Formula  Symmetry  Case  Functional  Result
ZnSnAsP  I2_12_12_1  1:1 superlattice  DFT-HSE06  mean nearest-neighbour (NN) distance of arsenic for a coordination number of 4 2.536 angstrom
CdHgAs2P2  C2  1 + 1 superlattice  DFT-r2SCAN  mean nearest-neighbour (NN) distance of arsenic for a coordination number of 4 2.540 angstrom; mean nearest-neighbour (NN) distance of phosphorus for a coordination number of 4 2.474 angstrom
UAs2O6  C2/m  -  r2SCAN+D3(BJ)  mean nearest-neighbour (NN) distance of arsenic for a coordination number of 4 1.943 angstrom